{"formula": "4H-carborundum", "case": "Fe_i, in the lowest form on its migration path", "xc": "r2SCAN", "remark": "a rival form or path lies close; not checked against measurements", "relaxation volume for q = +2, E_F at the VBM [Å3]": 5.5, "relaxation volume for q = +2, E_F at the CBM [Å3]": 6.2}
{"formula": "the reaction SiBr3CH3* → SiBr2CH3* + Br* on Si-terminated C49-TiSi2(021) (axes a < c < b)", "xc": "r2SCAN+rVV10//rev-vdW-DF2", "remark": "not checked against measurements", "reaction energy with each species adsorbed separately [eV]": -1.37}
{"formula": "As in place of one Si atom 2.7 Å below the Si-terminated hexagonal MoSi2(10-11) surface", "xc": "BEEF-vdW on rescaled rev-vdW-DF2 geometries", "remark": "the same calculation in rev-vdW-DF2 missed its lab check on pure metals", "substitution energy of As for Si (As referenced to gas-phase AsH3 minus 3/2 H2, Si to solid Si) [eV]": 0.16, "segregation energy ΔE_seg referenced to a like site 4.5 Å beneath the surface (negative values favour this site) [eV]": -0.12}
{"formula": "rock-salt MgO supercell with 2 of its 16 Mg atoms replaced by Be", "case": "one quasi-random cell, stress-free, space group Cm, pseudocubic axes a ≤ b ≤ c", "xc": "PBEsol", "remark": "not checked against measurements", "lattice parameter along the a axis [Å]": 4.185, "b-axis lattice constant [Å]": 4.185, "c [Å]": 4.199, "V_f.u. [Å3]": 18.38, "greatest deviation of any interaxial angle from 90° [degrees]": 0.6}
{"formula": "amorphous In-Ga-Zn oxide (In:Ga:Zn = 2:1:1)", "case": "O atom (bonded to 2 In and 1 Ga; 3.74 Å from the defect) at an O vacancy (charge 0; the missing O was bonded to 4 In; nearest metals In at 1.7 Å, In at 1.9 Å, In at 2.4 Å, In at 2.7 Å and In at 3.6 Å)", "xc": "LAK on r2SCAN geometries", "remark": "such values missed their lab check; a learned potential made the glass", "¹⁷O quadrupolar coupling constant C_Q [MHz]": 3.45}
{"formula": "single interstitial Ir atom in a-Pd80Si20", "case": "relaxed from the largest voids, mean over sites", "xc": "RPBE on r2SCAN geometries", "remark": "not checked against measurements; a learned potential made the glass", "solution energy relative to bulk Ir [eV]": 0.98}
{"formula": "SiH4* → SiH3* + H* on W(110)", "xc": "harmonic transition-state theory on optB88-vdW//rev-vdW-DF2", "remark": "the same calculation in rev-vdW-DF2 missed its lab check on barriers; it probably has a faster way to split", "log10 of the rate constant of the forward reaction in s⁻¹ at 200 °C": 12.8, "log10 of the rate constant of the forward reaction in s⁻¹ at 300 °C": 12.9, "log10 of the rate constant of the forward reaction in s⁻¹ at 400 °C": 12.9, "log10 of the reverse rate coefficient in s⁻¹ per surface site at 300 °C, for unit coverages of the reacting species": 9.8, "log10 of the reactive uptake coefficient per gas-surface collision at T = 300 °C": 0.0}
{"formula": "wurtzite GaN", "sg": "P63mc", "case": "B on Ga's site, charge +1, spin 1/2, about C3v symmetry, nucleus: Ga with 4 N at 1.93 to 2.05 Å, 5.2 Å from the atom with the most spin, mean of 3 alike", "xc": "HSE06", "e²qQ/h for ⁶⁹Ga [MHz]": 24.8, "EFG asymmetry parameter η": 0.03, "∫(ρ↑ − ρ↓) dV over the atom's Voronoi cell [electrons]": 0.001, "p contribution to the site's PAW-sphere spin magnetisation [electrons]": 0.001, "d contribution to the site's PAW-sphere spin magnetisation [electrons]": 0.001}
{"formula": "reaction of adsorbed acac with adsorbed O to give adsorbed CH3C(O)CHC(CH2)O and OH on Cu(111)", "case": "acac: acetylacetonate", "xc": "harmonic transition-state theory on optB88-vdW//rev-vdW-DF2", "remark": "the same calculation in rev-vdW-DF2 missed its lab check on barriers", "log10 of the reverse rate coefficient in s⁻¹ per surface site at 300 °C, for unit coverages of the reacting species": 8.8}
{"formula": "hydroxylated (-111) surface of monoclinic ZrO2 with 4.5 bridging OH groups per nm²", "case": "C atom (in C9H24HfN3; bonded to 2 H, N and C; one of 3 alike) of the adsorbed product of the step O-H* + Hf(NEtMe)4 → O-Hf(NEtMe)3* + HNEtMe, coverage 0.75 per nm²", "xc": "PBEsol ΔSCF on r2SCAN+rVV10 geometries", "remark": "its lab check passed, but had no case like this; the product may have lower forms", "C 1s binding energy (referenced to the vacuum level of the adsorbate-free surface, calibrated to one measured line) [eV]": 290.14}
{"formula": "WC", "sg": "P-6m2", "case": "Co on W's site, rich limits set by the pure elements or spontaneous vacancies, ignoring other compounds", "xc": "RPBE on r2SCAN geometries", "remark": "not checked against measurements", "E_sol(Co), W-rich, μ_Co = E_bulk(Co) [eV]": 2.61, "E_sol(Co), C-rich, μ_Co = E_bulk(Co) [eV]": 2.20}
{"formula": "dissociation of adsorbed cyclo[C(CH2CH3)CH2CH2CH2CH2] into cyclo[C(CH2CH3)CH2CH2CH2CH]* and H* on Al/Co-terminated CoAl(110)", "xc": "rev-vdW-DF2", "remark": "not checked against measurements", "reaction energy with each species adsorbed separately [eV]": -0.97}
{"formula": "first intermediate in the aqueous cleavage of the Si-Si bond of Si(OH)2F-SiH3 (a cluster model of silicon) by HF2⁻", "case": "3 further explicit waters, etchant at 1 mol/L, associative path; at this point: adduct", "xc": "B3LYP-D4/C-PCM", "Si–Si distance to the leaving group [Å]": 2.352}
{"formula": "Si22C22O33H66 supercell representing low-k OSG (SiCOH) with one terminal methyl per Si", "case": "one Xe atom, at one cell's lowest site, centred 2.01 Å from the nearest atom of the undisturbed glass, closest contact Xe to H 2.94 Å", "xc": "r2SCAN+rVV10", "remark": "not checked against measurements; the glass is a bond-switching model", "dissolution energy (referenced to the free gas, negative if favorable) [eV]": -0.13, "ZPE term in the dissolution energy [eV]": 0.01}
{"formula": "product complex of the vapor-phase ligand redistribution BBr3 + AlCl3 → BBr2Cl + AlBrCl2", "case": "singlet", "xc": "PBE0-D3(BJ)//ωB97X-D3(BJ)", "remark": "not checked against measurements", "ΔH_298 with respect to the isolated reactants [kJ/mol]": -46.8}
{"formula": "AlN (aluminium nitride)", "sg": "P6_3mc", "case": "nitrogen recoil atom, wurtzite structure, bonded to 4 Al, 192-atom cell at 0 K, kicked along [-0.79 -0.21 1 -0.34], 40° from pointing at a bonded neighbour, on a line that passes 1.2 Å from the Al atom 1.5 Å ahead", "xc": "r2SCAN molecular dynamics", "peak displacement of the struck atom (11.9 eV recoil) [Å]": 1.34, "peak displacement of the struck atom (14.3 eV recoil) [Å]": 1.68, "peak displacement of the struck atom (17.2 eV recoil) [Å]": 2.54, "peak displacement of the struck atom (20.6 eV recoil) [Å]": 3.27, "peak displacement of the struck atom (24.8 eV recoil) [Å]": 3.47, "peak displacement of the struck atom (27.1 eV recoil) [Å]": 3.47}